Relaxed structures from a DFT study of SiHCl3 adsorbed on Si-terminated CoSi2(111) precovered with 6.3 CH2CHCH2 per nm²

They can include metastable forms and reference structures, such as a clean host or a free molecule. Learned potentials proposed many of the starting structures, and made any amorphous part.

A slab (C21Cl3Co36H36Si73), relaxed in rev-vdW-DF2 with the first 54 atoms held:
169
Lattice="11.3475 0 0 -5.6737 9.8272 0 0 0 30" pbc="T T F"
Si 0 2.184 6
Si 3.783 2.184 6
Si 7.565 2.184 6
Si -1.891 5.46 6
Si 1.891 5.46 6
Si 5.674 5.46 6
Si -3.782 8.735 6
Si 0 8.735 6
Si 3.783 8.735 6
Co 1.891 1.092 6.772
Co 5.674 1.092 6.772
Co 9.456 1.092 6.772
Co 0 4.368 6.772
Co 3.783 4.368 6.772
Co 7.565 4.368 6.772
Co -1.891 7.643 6.772
Co 1.891 7.643 6.772
Co 5.674 7.643 6.772
Si 0 0 7.544
Si 3.783 0 7.544
Si 7.565 0 7.544
Si -1.891 3.276 7.544
Si 1.891 3.276 7.544
Si 5.674 3.276 7.544
Si -3.783 6.552 7.544
Si 0 6.552 7.544
Si 3.783 6.552 7.544
Si 1.891 1.092 9.088
Si 5.674 1.092 9.088
Si 9.456 1.092 9.088
Si 0 4.368 9.088
Si 3.783 4.368 9.088
Si 7.565 4.368 9.088
Si -1.891 7.643 9.088
Si 1.891 7.643 9.088
Si 5.674 7.643 9.088
Co 0 0 9.861
Co 3.783 0 9.861
Co 7.565 0 9.861
Co -1.891 3.276 9.861
Co 1.891 3.276 9.861
Co 5.674 3.276 9.861
Co -3.783 6.552 9.861
Co 0 6.552 9.861
Co 3.783 6.552 9.861
Si 0 2.184 10.633
Si 3.783 2.184 10.633
Si 7.565 2.184 10.633
Si -1.891 5.46 10.633
Si 1.891 5.46 10.633
Si 5.674 5.46 10.633
Si -3.782 8.735 10.633
Si 0 8.735 10.633
Si 3.783 8.735 10.633
Si 1.866 3.249 12.145
Si -1.885 3.283 12.15
Si 5.661 3.255 12.132
Si 3.788 6.529 12.133
Si -5.658 9.81 12.148
Si -1.927 9.787 12.148
Si 1.897 9.813 12.12
Si -3.756 6.53 12.158
Si -0.041 6.506 12.16
Co -0.034 8.701 12.908
Co 3.74 2.146 13.002
Co 7.534 2.154 12.997
Co 1.86 5.426 12.981
Co 5.658 5.424 13.021
Co 3.762 8.707 12.994
Co -0.02 2.185 13.058
Co -1.899 5.444 13.134
Co -3.784 8.69 13.081
Si 5.653 1.053 13.485
Si 9.442 1.068 13.505
Si 3.763 4.351 13.526
Si 1.865 7.627 13.471
Si 5.657 7.62 13.534
Si 1.87 1.064 13.576
Si 7.555 4.338 13.553
Si 0.016 4.381 13.661
Si -1.848 7.653 13.695
Si 4.505 2.569 15.212
Si 0.56 9.049 15.197
Si 8.24 2.499 15.262
Si 0.715 2.589 15.315
Si 2.565 5.834 15.257
Si 6.356 5.809 15.303
Si 4.467 9.11 15.295
Si -1.239 5.834 15.438
Si -3.117 9.1 15.389
Co 2.556 8.07 15.526
Co 6.371 1.419 15.567
Co 2.627 1.487 15.644
Co 10.19 1.47 15.554
Co 4.471 4.754 15.624
Co 6.345 8.002 15.616
Co 8.243 4.679 15.664
Co 0.699 4.782 15.938
Co -1.258 8.007 16.025
Si 0.693 0.408 16.642
Si 8.238 0.377 16.614
Si 4.513 0.476 16.606
Si -1.276 3.563 16.599
Si 2.676 3.624 16.601
Si 6.329 3.613 16.626
Si 4.434 6.936 16.605
Si 0.79 7.002 16.599
Si -3.208 6.851 16.689
C 0.661 4.389 18.053
C -0.879 8.266 18.102
C -0.483 3.434 18.323
C 0.503 7.687 18.341
H 9.765 0.275 18.434
H -0.124 2.403 18.396
C 2.057 3.885 18.378
H 2.909 6.613 18.414
C -1.033 9.743 18.414
C 8.752 0.706 18.482
H 8.909 1.797 18.49
C 6.322 3.3 18.523
H 0.441 5.353 18.511
H 6.719 6.156 18.465
C 3.907 7.088 18.465
H 1.244 8.483 18.47
H -3.772 9.421 18.542
C -4.814 9.774 18.539
H 4.285 2.422 18.612
H 6.999 2.433 18.595
C -3.623 6.605 18.552
H -1.631 7.657 18.596
H 3.719 8.157 18.625
H 5.91 8.864 18.584
H 2.681 4.647 18.864
H -2.579 4.726 18.924
H 3.72 0.143 18.967
H 5.492 0.345 18.964
H 2.058 2.979 19.003
H 6.816 4.117 19.067
H -3.771 7.563 19.065
C 5.043 2.94 19.207
H -1.038 3.666 19.242
H 0.547 7.038 19.231
C -2.749 5.715 19.353
H 4.87 5.446 19.567
C 4.658 6.517 19.613
C 8.123 0.295 19.773
C 0.621 0.743 19.777
H -0.411 1.04 19.993
H 2.334 9.051 19.962
C 4.791 3.17 20.5
C -2.176 6.024 20.523
H 2.598 0.741 20.578
C 1.552 1.035 20.696
H 7.901 2.216 20.673
C 5.032 7.201 20.703
C 7.788 1.133 20.764
H 4.829 8.269 20.818
H 2.333 5.144 20.925
H 3.852 2.856 20.961
H -2.314 7.004 20.99
H 5.512 3.679 21.146
H -1.55 5.308 21.058
H 5.57 6.713 21.518
H 1.292 1.572 21.609
H 7.387 0.757 21.706
Si 1.889 5.515 22.279
Cl 1.143 7.423 22.263
Cl 0.409 4.224 22.878
Cl 3.436 5.384 23.607

A slab (C21Cl3Co36H36Si73), relaxed in rev-vdW-DF2 with the first 54 atoms held:
169
Lattice="11.3475 0 0 -5.6737 9.8272 0 0 0 30" pbc="T T F"
Si 0 2.184 6
Si 3.783 2.184 6
Si 7.565 2.184 6
Si -1.891 5.46 6
Si 1.891 5.46 6
Si 5.674 5.46 6
Si -3.782 8.735 6
Si 0 8.735 6
Si 3.783 8.735 6
Co 1.891 1.092 6.772
Co 5.674 1.092 6.772
Co 9.456 1.092 6.772
Co 0 4.368 6.772
Co 3.783 4.368 6.772
Co 7.565 4.368 6.772
Co -1.891 7.643 6.772
Co 1.891 7.643 6.772
Co 5.674 7.643 6.772
Si 0 0 7.544
Si 3.783 0 7.544
Si 7.565 0 7.544
Si -1.891 3.276 7.544
Si 1.891 3.276 7.544
Si 5.674 3.276 7.544
Si -3.783 6.552 7.544
Si 0 6.552 7.544
Si 3.783 6.552 7.544
Si 1.891 1.092 9.088
Si 5.674 1.092 9.088
Si 9.456 1.092 9.088
Si 0 4.368 9.088
Si 3.783 4.368 9.088
Si 7.565 4.368 9.088
Si -1.891 7.643 9.088
Si 1.891 7.643 9.088
Si 5.674 7.643 9.088
Co 0 0 9.861
Co 3.783 0 9.861
Co 7.565 0 9.861
Co -1.891 3.276 9.861
Co 1.891 3.276 9.861
Co 5.674 3.276 9.861
Co -3.783 6.552 9.861
Co 0 6.552 9.861
Co 3.783 6.552 9.861
Si 0 2.184 10.633
Si 3.783 2.184 10.633
Si 7.565 2.184 10.633
Si -1.891 5.46 10.633
Si 1.891 5.46 10.633
Si 5.674 5.46 10.633
Si -3.782 8.735 10.633
Si 0 8.735 10.633
Si 3.783 8.735 10.633
Si 1.866 3.249 12.145
Si -1.885 3.282 12.149
Si 5.661 3.255 12.132
Si 3.787 6.528 12.133
Si -5.658 9.81 12.148
Si -1.927 9.788 12.148
Si 1.896 9.812 12.12
Si -3.756 6.531 12.158
Si -0.04 6.506 12.16
Co -0.034 8.701 12.909
Co 3.74 2.148 13.002
Co 7.534 2.153 12.996
Co 1.861 5.426 12.984
Co 5.658 5.424 13.02
Co 3.762 8.706 12.994
Co -0.02 2.184 13.058
Co -1.899 5.444 13.133
Co -3.784 8.691 13.08
Si 5.653 1.053 13.485
Si 9.443 1.068 13.503
Si 3.764 4.351 13.528
Si 1.865 7.627 13.474
Si 5.657 7.62 13.532
Si 1.871 1.065 13.577
Si 7.555 4.337 13.551
Si 0.016 4.38 13.66
Si -1.848 7.653 13.694
Si 4.506 2.57 15.214
Si 0.561 9.049 15.199
Si 8.241 2.498 15.26
Si 0.717 2.589 15.315
Si 2.565 5.834 15.26
Si 6.358 5.809 15.3
Si 4.467 9.109 15.294
Si -1.237 5.834 15.436
Si -3.115 9.102 15.387
Co 2.556 8.069 15.531
Co 6.371 1.419 15.566
Co 2.628 1.49 15.646
Co 10.192 1.469 15.552
Co 4.473 4.755 15.627
Co 6.346 8.004 15.612
Co 8.245 4.677 15.661
Co 0.699 4.78 15.936
Co -1.258 8.007 16.024
Si 0.695 0.408 16.642
Si 8.239 0.378 16.611
Si 4.513 0.476 16.606
Si -1.275 3.561 16.597
Si 2.679 3.629 16.61
Si 6.331 3.612 16.628
Si 4.435 6.937 16.605
Si 0.789 7 16.601
Si -3.206 6.851 16.681
C 0.657 4.383 18.052
C -0.892 8.262 18.103
C -0.485 3.427 18.321
C 0.486 7.675 18.347
H 9.768 0.287 18.428
H -0.127 2.396 18.395
C 2.054 3.888 18.387
H 6.715 6.131 18.43
H 2.919 6.662 18.433
C -1.036 9.741 18.414
C 8.753 0.713 18.478
H 8.902 1.805 18.491
C 6.328 3.281 18.522
H 0.433 5.346 18.507
C -3.635 6.593 18.534
C 3.938 7.093 18.474
H 1.229 8.467 18.491
H -3.766 9.426 18.544
C -4.811 9.773 18.539
H 4.282 2.424 18.613
H 6.992 2.405 18.58
H -1.649 7.659 18.599
H 5.92 8.857 18.575
H 3.804 8.167 18.655
H -2.552 4.737 18.913
H 2.662 4.65 18.893
H 3.719 0.148 18.969
H 5.491 0.338 18.963
H 2.054 2.978 19.004
H -3.807 7.547 19.048
H 6.837 4.086 19.073
C 5.047 2.933 19.207
H -1.039 3.66 19.242
H 0.518 7.011 19.227
C -2.769 5.712 19.352
H 4.827 5.38 19.52
C 4.684 6.461 19.591
C 8.122 0.288 19.761
C 0.611 0.73 19.782
H 2.341 9.04 19.93
H -0.424 1.016 19.994
C 4.794 3.17 20.499
H 2.584 0.739 20.596
C -2.263 6.015 20.554
C 1.534 1.019 20.71
H 7.866 2.19 20.688
C 5.13 7.096 20.683
C 7.766 1.105 20.761
H 5.003 8.173 20.825
H 3.847 2.884 20.959
H -2.455 6.983 21.028
H 5.522 3.675 21.141
H -1.638 5.311 21.106
H 2.299 7.282 21.125
H 5.658 6.557 21.473
H 1.263 1.541 21.629
H 7.352 0.71 21.69
Cl 1.201 4.695 21.787
Si 1.735 6.606 22.303
Cl 0.084 7.637 22.941
Cl 3.108 6.536 23.813

A slab (C21Cl3Co36H36Si73), relaxed in rev-vdW-DF2 with the first 54 atoms held:
169
Lattice="11.3475 0 0 -5.6737 9.8272 0 0 0 30" pbc="T T F"
Si 0 2.184 6
Si 3.783 2.184 6
Si 7.565 2.184 6
Si -1.891 5.46 6
Si 1.891 5.46 6
Si 5.674 5.46 6
Si -3.782 8.735 6
Si 0 8.735 6
Si 3.783 8.735 6
Co 1.891 1.092 6.772
Co 5.674 1.092 6.772
Co 9.456 1.092 6.772
Co 0 4.368 6.772
Co 3.783 4.368 6.772
Co 7.565 4.368 6.772
Co -1.891 7.643 6.772
Co 1.891 7.643 6.772
Co 5.674 7.643 6.772
Si 0 0 7.544
Si 3.783 0 7.544
Si 7.565 0 7.544
Si -1.891 3.276 7.544
Si 1.891 3.276 7.544
Si 5.674 3.276 7.544
Si -3.783 6.552 7.544
Si 0 6.552 7.544
Si 3.783 6.552 7.544
Si 1.891 1.092 9.088
Si 5.674 1.092 9.088
Si 9.456 1.092 9.088
Si 0 4.368 9.088
Si 3.783 4.368 9.088
Si 7.565 4.368 9.088
Si -1.891 7.643 9.088
Si 1.891 7.643 9.088
Si 5.674 7.643 9.088
Co 0 0 9.861
Co 3.783 0 9.861
Co 7.565 0 9.861
Co -1.891 3.276 9.861
Co 1.891 3.276 9.861
Co 5.674 3.276 9.861
Co -3.783 6.552 9.861
Co 0 6.552 9.861
Co 3.783 6.552 9.861
Si 0 2.184 10.633
Si 3.783 2.184 10.633
Si 7.565 2.184 10.633
Si -1.891 5.46 10.633
Si 1.891 5.46 10.633
Si 5.674 5.46 10.633
Si -3.782 8.735 10.633
Si 0 8.735 10.633
Si 3.783 8.735 10.633
Si -1.885 3.283 12.149
Si 1.866 3.25 12.145
Si 5.661 3.256 12.132
Si 3.787 6.529 12.133
Si -5.658 9.811 12.148
Si -1.927 9.789 12.148
Si 1.896 9.813 12.12
Si -3.756 6.532 12.158
Si -0.04 6.507 12.16
Co -0.034 8.701 12.909
Co 3.74 2.148 13.003
Co 7.534 2.154 12.995
Co 1.861 5.426 12.984
Co 5.658 5.425 13.02
Co 3.761 8.707 12.994
Co -0.02 2.185 13.058
Co -1.899 5.444 13.133
Co -3.784 8.692 13.08
Si 5.653 1.054 13.485
Si 9.443 1.069 13.502
Si 3.764 4.352 13.529
Si 1.865 7.627 13.474
Si 5.657 7.62 13.532
Si 1.871 1.066 13.577
Si 7.555 4.337 13.551
Si 0.016 4.38 13.66
Si -1.848 7.654 13.694
Si 4.506 2.572 15.214
Si 0.56 9.05 15.199
Si 8.241 2.498 15.259
Si 0.718 2.591 15.315
Si 2.566 5.835 15.261
Si 6.358 5.811 15.299
Si 4.467 9.111 15.293
Si -1.237 5.835 15.436
Si -3.116 9.104 15.387
Co 2.555 8.07 15.532
Co 6.371 1.42 15.565
Co 2.628 1.491 15.646
Co 10.193 1.47 15.551
Co 4.473 4.757 15.628
Co 6.346 8.005 15.611
Co 8.245 4.678 15.659
Co 0.7 4.782 15.936
Co -1.259 8.008 16.025
Si 0.695 0.409 16.642
Si 8.239 0.379 16.611
Si 4.513 0.478 16.607
Si -1.275 3.562 16.596
Si 2.679 3.63 16.612
Si 6.332 3.614 16.627
Si 4.435 6.94 16.605
Si 0.788 7.002 16.601
Si -3.206 6.852 16.678
C 0.657 4.384 18.052
C -0.895 8.264 18.104
C -0.485 3.428 18.321
C 0.483 7.675 18.348
H 9.766 0.283 18.43
H -0.126 2.397 18.392
C 2.054 3.891 18.388
H 6.711 6.126 18.419
H 2.924 6.657 18.436
C -1.036 9.743 18.415
C 8.754 0.717 18.476
H 8.913 1.808 18.484
C 6.329 3.277 18.521
H 0.431 5.347 18.506
C -3.64 6.592 18.527
C 3.94 7.095 18.475
H 1.227 8.465 18.496
H -3.766 9.426 18.544
C -4.81 9.774 18.539
H 4.281 2.429 18.615
H 6.986 2.394 18.573
H -1.653 7.662 18.601
H 5.919 8.86 18.576
H 3.799 8.168 18.657
H -2.542 4.744 18.901
H 2.661 4.654 18.895
H 3.72 0.151 18.969
H 5.492 0.339 18.964
H 2.053 2.981 19.007
H -3.817 7.543 19.044
H 6.847 4.075 19.073
C 5.047 2.938 19.208
H -1.038 3.659 19.242
H 0.511 7.008 19.225
C -2.776 5.711 19.348
H 4.845 5.388 19.516
C 4.694 6.467 19.59
C 8.119 0.306 19.762
C 0.612 0.733 19.782
H 2.318 9.061 19.935
H -0.423 1.019 19.994
C 4.796 3.18 20.499
H 2.587 0.748 20.593
C -2.296 6.006 20.562
C 1.536 1.026 20.707
H 7.903 2.217 20.68
C 5.137 7.103 20.681
C 7.782 1.133 20.759
H 5.001 8.179 20.826
H 3.847 2.9 20.961
H -2.507 6.965 21.043
H 2.326 7.239 21.031
H 5.527 3.684 21.139
H -1.671 5.303 21.117
H 5.67 6.566 21.47
H 1.266 1.551 21.625
H 7.363 0.751 21.692
Cl 1.152 4.727 21.825
Si 1.711 6.657 22.233
Cl 0.066 7.766 22.748
Cl 3.035 6.662 23.788

A slab (C21Cl3Co36H36Si73), relaxed in rev-vdW-DF2 with the first 54 atoms held:
169
Lattice="11.3475 0 0 -5.6737 9.8272 0 0 0 30" pbc="T T F"
Si 0 2.184 6
Si 3.783 2.184 6
Si 7.565 2.184 6
Si -1.891 5.46 6
Si 1.891 5.46 6
Si 5.674 5.46 6
Si -3.782 8.735 6
Si 0 8.735 6
Si 3.783 8.735 6
Co 1.891 1.092 6.772
Co 5.674 1.092 6.772
Co 9.456 1.092 6.772
Co 0 4.368 6.772
Co 3.783 4.368 6.772
Co 7.565 4.368 6.772
Co -1.891 7.643 6.772
Co 1.891 7.643 6.772
Co 5.674 7.643 6.772
Si 0 0 7.544
Si 3.783 0 7.544
Si 7.565 0 7.544
Si -1.891 3.276 7.544
Si 1.891 3.276 7.544
Si 5.674 3.276 7.544
Si -3.783 6.552 7.544
Si 0 6.552 7.544
Si 3.783 6.552 7.544
Si 1.891 1.092 9.088
Si 5.674 1.092 9.088
Si 9.456 1.092 9.088
Si 0 4.368 9.088
Si 3.783 4.368 9.088
Si 7.565 4.368 9.088
Si -1.891 7.643 9.088
Si 1.891 7.643 9.088
Si 5.674 7.643 9.088
Co 0 0 9.861
Co 3.783 0 9.861
Co 7.565 0 9.861
Co -1.891 3.276 9.861
Co 1.891 3.276 9.861
Co 5.674 3.276 9.861
Co -3.783 6.552 9.861
Co 0 6.552 9.861
Co 3.783 6.552 9.861
Si 0 2.184 10.633
Si 3.783 2.184 10.633
Si 7.565 2.184 10.633
Si -1.891 5.46 10.633
Si 1.891 5.46 10.633
Si 5.674 5.46 10.633
Si -3.782 8.735 10.633
Si 0 8.735 10.633
Si 3.783 8.735 10.633
Si 1.866 3.249 12.145
Si -1.885 3.281 12.149
Si 5.661 3.255 12.132
Si 3.787 6.528 12.132
Si -5.658 9.811 12.147
Si -1.926 9.789 12.148
Si 1.896 9.812 12.12
Si -3.757 6.531 12.157
Si -0.04 6.507 12.159
Co -0.035 8.701 12.913
Co 3.741 2.148 13.003
Co 7.535 2.153 12.997
Co 1.859 5.426 12.982
Co 5.657 5.424 13.019
Co 3.762 8.706 12.993
Co -0.02 2.184 13.059
Co -1.901 5.443 13.131
Co -3.784 8.693 13.079
Si 5.654 1.055 13.487
Si 9.443 1.067 13.505
Si 3.763 4.352 13.527
Si 1.866 7.627 13.473
Si 5.658 7.62 13.53
Si 1.871 1.066 13.578
Si 7.554 4.337 13.552
Si 0.015 4.381 13.659
Si -1.852 7.651 13.69
Si 4.505 2.573 15.214
Si 0.571 9.054 15.199
Si 8.241 2.497 15.263
Si 0.714 2.592 15.316
Si 2.563 5.833 15.259
Si 6.359 5.81 15.297
Si 4.474 9.107 15.293
Si -1.241 5.837 15.434
Si -3.11 9.108 15.383
Co 2.562 8.069 15.527
Co 6.372 1.421 15.57
Co 2.625 1.497 15.647
Co 10.191 1.466 15.556
Co 4.472 4.757 15.624
Co 6.356 8.004 15.608
Co 8.244 4.678 15.662
Co 0.693 4.784 15.935
Co -1.251 8.011 16.013
Si 0.697 0.408 16.638
Si 8.248 0.375 16.619
Si 4.511 0.48 16.6
Si -1.279 3.559 16.594
Si 2.675 3.637 16.617
Si 6.328 3.619 16.625
Si 4.447 6.933 16.598
Si 0.793 7.004 16.6
Si -3.207 6.851 16.687
C 0.634 4.399 18.049
C -0.876 8.272 18.091
C -0.491 3.422 18.315
C 0.503 7.692 18.341
H -0.119 2.396 18.385
C 2.038 3.931 18.39
H 2.925 6.741 18.424
C -1.037 9.748 18.405
H 9.77 0.355 18.457
C 8.725 0.699 18.508
C 6.312 3.302 18.522
H 0.385 5.359 18.498
H 6.738 6.137 18.479
C 3.96 7.13 18.458
H 1.242 8.49 18.475
H -3.752 9.421 18.522
C -4.795 9.77 18.532
H 8.785 1.799 18.551
H 4.269 2.44 18.61
H 6.97 2.421 18.58
C -3.609 6.6 18.555
H -1.633 7.662 18.574
H 3.866 8.213 18.6
H 5.932 8.859 18.582
H -2.554 4.73 18.934
H 2.637 4.718 18.871
H 3.714 0.141 18.956
H 5.484 0.351 18.957
H 2.051 3.039 19.032
H 6.824 4.105 19.072
H -3.765 7.558 19.066
C 5.025 2.964 19.202
H -1.052 3.644 19.233
H 0.544 7.044 19.233
C -2.71 5.728 19.347
H 4.798 5.429 19.567
C 4.664 6.512 19.611
C 8.107 0.17 19.759
C 0.652 0.737 19.773
H 2.547 8.925 19.945
H -0.384 1.004 20.007
H 2.646 0.803 20.524
C 4.763 3.223 20.487
C -2.085 6.07 20.481
H 7.349 1.967 20.631
C 7.501 0.89 20.713
C 1.595 1.063 20.666
C 5.074 7.165 20.706
H 4.953 8.245 20.825
H 3.813 2.945 20.947
H -2.21 7.06 20.93
H -1.414 5.381 20.998
H 5.487 3.739 21.126
H -1.52 2.678 21.242
H 5.563 6.635 21.527
H 7.116 0.41 21.615
H 1.348 1.596 21.586
Si -1.518 2.716 22.716
Cl 0.017 3.927 23.334
Cl 8.055 3.477 23.391
Cl 10.114 0.84 23.469

A slab (C21Cl3Co36H36Si73), relaxed in rev-vdW-DF2 with the first 54 atoms held:
169
Lattice="11.3475 0 0 -5.6737 9.8272 0 0 0 30" pbc="T T F"
Si 0 2.184 6
Si 3.783 2.184 6
Si 7.565 2.184 6
Si -1.891 5.46 6
Si 1.891 5.46 6
Si 5.674 5.46 6
Si -3.782 8.735 6
Si 0 8.735 6
Si 3.783 8.735 6
Co 1.891 1.092 6.772
Co 5.674 1.092 6.772
Co 9.456 1.092 6.772
Co 0 4.368 6.772
Co 3.783 4.368 6.772
Co 7.565 4.368 6.772
Co -1.891 7.643 6.772
Co 1.891 7.643 6.772
Co 5.674 7.643 6.772
Si 0 0 7.544
Si 3.783 0 7.544
Si 7.565 0 7.544
Si -1.891 3.276 7.544
Si 1.891 3.276 7.544
Si 5.674 3.276 7.544
Si -3.783 6.552 7.544
Si 0 6.552 7.544
Si 3.783 6.552 7.544
Si 1.891 1.092 9.088
Si 5.674 1.092 9.088
Si 9.456 1.092 9.088
Si 0 4.368 9.088
Si 3.783 4.368 9.088
Si 7.565 4.368 9.088
Si -1.891 7.643 9.088
Si 1.891 7.643 9.088
Si 5.674 7.643 9.088
Co 0 0 9.861
Co 3.783 0 9.861
Co 7.565 0 9.861
Co -1.891 3.276 9.861
Co 1.891 3.276 9.861
Co 5.674 3.276 9.861
Co -3.783 6.552 9.861
Co 0 6.552 9.861
Co 3.783 6.552 9.861
Si 0 2.184 10.633
Si 3.783 2.184 10.633
Si 7.565 2.184 10.633
Si -1.891 5.46 10.633
Si 1.891 5.46 10.633
Si 5.674 5.46 10.633
Si -3.782 8.735 10.633
Si 0 8.735 10.633
Si 3.783 8.735 10.633
Si 1.866 3.249 12.144
Si -1.885 3.283 12.15
Si 5.662 3.256 12.132
Si 3.788 6.529 12.133
Si -5.658 9.811 12.148
Si -1.927 9.788 12.148
Si 1.897 9.813 12.12
Si -3.756 6.531 12.158
Si -0.04 6.507 12.16
Co -0.034 8.701 12.908
Co 3.74 2.147 13.002
Co 7.535 2.154 12.997
Co 1.861 5.426 12.982
Co 5.658 5.425 13.021
Co 3.762 8.707 12.994
Co -0.02 2.185 13.058
Co -1.899 5.444 13.134
Co -3.784 8.691 13.081
Si 5.654 1.054 13.485
Si 9.443 1.068 13.504
Si 3.764 4.351 13.526
Si 1.865 7.627 13.471
Si 5.657 7.62 13.534
Si 1.87 1.064 13.576
Si 7.555 4.338 13.553
Si 0.016 4.381 13.66
Si -1.848 7.653 13.694
Si 4.506 2.57 15.212
Si 0.562 9.05 15.197
Si 8.241 2.5 15.262
Si 0.716 2.59 15.314
Si 2.566 5.835 15.257
Si 6.357 5.81 15.303
Si 4.469 9.111 15.295
Si -1.238 5.835 15.437
Si -3.115 9.1 15.388
Co 2.557 8.07 15.526
Co 6.372 1.42 15.567
Co 2.627 1.487 15.643
Co 10.191 1.47 15.554
Co 4.472 4.755 15.623
Co 6.346 8.003 15.616
Co 8.244 4.68 15.663
Co 0.7 4.783 15.937
Co -1.256 8.008 16.024
Si 0.694 0.408 16.642
Si 8.239 0.378 16.614
Si 4.514 0.477 16.605
Si -1.275 3.563 16.599
Si 2.677 3.624 16.6
Si 6.33 3.614 16.626
Si 4.435 6.936 16.605
Si 0.792 7.002 16.599
Si -3.207 6.852 16.689
C 0.662 4.39 18.052
C -0.877 8.268 18.101
C -0.482 3.435 18.322
C 0.504 7.687 18.341
H 9.767 0.276 18.434
H -0.122 2.404 18.394
C 2.058 3.887 18.378
H 2.912 6.615 18.416
C -1.03 9.745 18.414
C 8.753 0.707 18.482
H 8.91 1.799 18.489
C 6.324 3.3 18.523
H 0.442 5.354 18.51
H 6.722 6.156 18.465
C 3.91 7.09 18.466
H 1.246 8.483 18.47
H -3.769 9.423 18.541
C -4.812 9.776 18.539
H 4.286 2.424 18.613
H 7 2.433 18.594
C -3.62 6.606 18.552
H -1.63 7.659 18.595
H 3.723 8.158 18.626
H 5.913 8.865 18.584
H 2.682 4.65 18.862
H -2.576 4.728 18.927
H 3.723 0.144 18.967
H 5.495 0.346 18.963
H 2.06 2.982 19.003
H 6.819 4.117 19.067
H -3.77 7.564 19.064
C 5.045 2.942 19.207
H -1.037 3.666 19.242
H 0.547 7.038 19.231
C -2.746 5.718 19.354
H 4.875 5.447 19.566
C 4.662 6.519 19.613
C 8.125 0.296 19.773
C 0.623 0.745 19.777
H -0.408 1.041 19.993
H 2.336 9.053 19.962
C 4.793 3.172 20.5
C -2.173 6.029 20.523
H 2.601 0.744 20.577
C 1.554 1.037 20.695
H 7.903 2.217 20.672
C 5.038 7.203 20.702
C 7.79 1.133 20.763
H 4.835 8.271 20.817
H 2.349 5.147 20.921
H 3.854 2.858 20.962
H -2.311 7.01 20.988
H 5.515 3.68 21.146
H -1.546 5.314 21.06
H 5.576 6.715 21.517
H 1.294 1.574 21.608
H 7.389 0.758 21.706
Si 1.905 5.518 22.274
Cl 1.162 7.427 22.26
Cl 0.421 4.23 22.869
Cl 3.449 5.381 23.605
